DFT results

- rhombohedral YBiTe<sub>3</sub> in R3m, for T = 300 K: r2SCAN+rVV10 third-order force as a percentage of the second-order force for classical thermal displacements 20, four-phonon percentage of the total scattering rate of heat-carrying phonons 7, coherence contribution to lattice thermal conductivity in percent 2
- orthorhombic tungsten digermanide in Pnma: DFT (r2SCAN) vibrational contribution to the free energy at 50 K 35 meV/atom, vibrational contribution to the free energy at 100 K 32 meV/atom, vibrational contribution to the free energy at 200 K 17 meV/atom, vibrational contribution to the free energy at 298 K -8 meV/atom, vibrational contribution to the free energy at 600 K -130 meV/atom, vibrational contribution to the free energy at 1000 K -349 meV/atom
- rhombohedral SrBiO<sub>3</sub> in R-3: hybrid DFT (HSE06) ion-clamped dielectric constant 5.93, refr. index 2.44, optical anisotropy Δn 0.132, R (below E<sub>g</sub>) 0.175, high-frequency polarizability α<sub>∞</sub> 11.6 Å³ per formula unit
- monoclinic gadolinium pyrosilicate in P2<sub>1</sub>/c, for T = 300 K: DFT (r2SCAN) wavenumber below which modes carry 50% of the heat in a polycrystal with 100 nm grains 70 cm-1, wavenumber below which modes carry 90% of the heat in a polycrystal with 100 nm grains 311 cm-1
- monoclinic Gd<sub>3</sub>(BO<sub>3</sub>)<sub>2</sub>F<sub>3</sub> in C2/c: DFT (r2SCAN) Gd RMS displacement per axis at 0 K 0.031 Å, B RMS displacement per axis at 0 K 0.051 Å, O RMS displacement per axis at 0 K 0.054 Å, F RMS displacement per axis at 0 K 0.064 Å
- tetragonal Nb<sub>4</sub>Co<sub>5</sub>Bi<sub>5</sub> in I-4, for T = 300 K: DFT (r2SCAN) lattice thermal conductivity 7.4 W/m·K, isotope-pure lattice thermal conductivity (LTC) 7.4 W/m·K, κ<sub>lat</sub> (grain size 100 nm) 3.8 W/m·K, thermal diffusivity due to phonons 3.7 mm²/s, isochoric heat capacity Cv 2.01 MJ/(m³ K), anharmonic phonon linewidth as a percentage of phonon frequency (weighted by heat capacity) 0.62
- cubic CuFe<sub>5</sub>O<sub>8</sub> in F-43m, for T = 300 K: r2SCAN+U third-order force as a percentage of the second-order force for classical thermal displacements 18, four-phonon percentage of the total scattering rate of heat-carrying phonons 9, coherence contribution to lattice thermal conductivity in percent 5
- hexagonal Ca<sub>3</sub>Mn(SO<sub>4</sub>)<sub>2</sub>(OH)<sub>6</sub>·3H<sub>2</sub>O in P6<sub>3</sub>/mmc: r2SCAN+U Ca c-axis RMS displacement at 298 K 0.085 Å, rms vibrational amplitude of calcium in a direction perpendicular to c at 298 K 0.096 Å, Mn c-axis RMS displacement at 298 K 0.063 Å, rms vibrational amplitude of manganese in a direction perpendicular to c at 298 K 0.079 Å, H c-axis RMS displacement at 298 K 0.157 Å, rms vibrational amplitude of hydrogen in a direction perpendicular to c at 298 K 0.178 Å
- KYbSiS4 in P21: DFT (r2SCAN) root mean square displacement (RMSD) of K along the crystallographic a axis at 298 K 0.186 Å, square root of the b-axis mean-square displacement of K at 298 K 0.185 Å, K c-axis RMS displacement at 298 K 0.134 Å, root mean square displacement (RMSD) of Yb along the crystallographic a axis at 298 K 0.093 Å, square root of the b-axis mean-square displacement of Yb at 298 K 0.106 Å, Yb c-axis RMS displacement at 298 K 0.112 Å
- orthorhombic CdC<sub>2</sub>H<sub>3</sub>PO<sub>3</sub>·H<sub>2</sub>O in Pmn2<sub>1</sub>: r2SCAN+rVV10 and r2SCAN vibrational frequency with the highest IR intensity 3518 cm-1, intensity of the strongest IR band 1089 km/mol, sum of IR intensities 6115 km/mol, largest ω<sub>LO</sub> among the polar modes 3541 cm-1
- orthorhombic Ba<sub>4</sub>FeTi<sub>2</sub>O<sub>10</sub> in Cmce: r2SCAN+U root mean square displacement (RMSD) of Ti along the crystallographic a axis at 298 K 0.064 Å, square root of the b-axis mean-square displacement of Ti at 298 K 0.070 Å, Ti c-axis RMS displacement at 298 K 0.066 Å, root mean square displacement (RMSD) of O along the crystallographic a axis at 298 K 0.091 Å, square root of the b-axis mean-square displacement of O at 298 K 0.090 Å, O c-axis RMS displacement at 298 K 0.102 Å
- PrBO3 in Pnma: DFT (r2SCAN) (remark: without LO-TO splitting) ω<sub>max</sub>(Γ) 1394 cm-1